Calculated properties

LDA gives ThSi2-type YSi2 (space group I41/amd) a density of states within about 0.4 eV of the Fermi energy of 0.457 states/eV per atom.

PBEsol+D3 gives CdHg5O6 (space group P-1, No. 2) (remark: doubtful: it includes the strain energy of another functional's geometry) a heat of formation of -0.77 eV atom⁻¹.

DD-RSH-CAM predicts that the point defect N_O in HHgOF (space group P212121, No. 19) (1 of 8 replaced) (remark: doubtful) has a calculated largest spacing between adjacent energy levels near the Fermi level of 3.366 eV.

r2SCAN gives the point defect Au_Fe in FePt3 (space group P4/mmm, No. 123) (1 of 8 replaced) a cell parameter a of 3.913 angstrom, a c lattice constant of 3.867 angstrom, a mean dopant-site bond length (CN = 12) of 2.813 angstrom and a relative variation of the volume per atom of 1.032 %.